Calculated properties

the aqueous cleavage of the Ga-P bond of Ga(OH)2(H2O)-PH2 (a cluster model of GaP) by OH⁻, 6 further explicit waters, etchant at 1 mol/L, an alternative to the lowest path found, hydrolysis | LC-ωPBE-D3(BJ)/SMD//B3LYP-D4 (remark: this method missed its lab check; the metal has fewer neighbors than in many solids, so may react far more easily than its film; the metal may hold too few waters; ωB97M-V's barriers on metals are below measured ones) | Gibbs free energy of activation ΔG‡ at 25 °C for the greatest climb from the reactants or any previously reached minimum: 85.5 kJ mol⁻¹
amorphous indium-zinc oxide (1:1 In:Zn), In atom (bonded to 6 O; 2.94 Å from the defect) at interstitial H (charge +1; as a hydroxyl; nearest metals Zn at 2.3 Å, Zn at 2.5 Å, In at 2.6 Å, Zn at 2.9 Å and In at 2.9 Å) | LAK on r2SCAN geometries (remark: such values missed their lab check, which had only other elements; a learned potential made the glass) | quadrupole coupling constant C_Q of ¹¹⁵In: 260 MHz
amorphous In-Ga-Zn oxide (In:Ga:Zn = 1:3:2), interstitial H (charge 0; as H on metal; nearest metals Zn at 1.6 Å, Ga at 2.5 Å, Zn at 2.8 Å, Ga at 3.0 Å and In at 3.2 Å) | r²SCAN (remark: not checked against measurements; a learned potential made the glass; the structure isn't a minimum in HSE06; this form is never the stable one in HSE06) | standard deviation of the full EPR spectrum due to In, Ga and H hyperfine splittings: 14.7 mT | RMS field spread σ$_B$ of the whole In, Ga and H EPR hyperfine pattern about its center of gravity (largest single-nucleus contribution excluded): 3.3 mT | unpaired-spin participation ratio relative to the cell size (about 170 atoms): 0.040
loss of one O atom from adsorbed MoOCl$_4$ to the Mo(110) surface, leaving MoCl$_4$* and O*, at a silicon precoverage of 10.7 atoms per nm², slab cell with a surface area of 1.12 nm² | harmonic transition-state theory on optB88-vdW//rev-vdW-DF2 (remark: the same calculation in rev-vdW-DF2 missed its lab check on clean surfaces' barriers; may be too fast, as any rise to the separated fragments isn't counted) | common logarithm of the reaction probability per molecule striking the surface from the gas at 300 °C: 0.0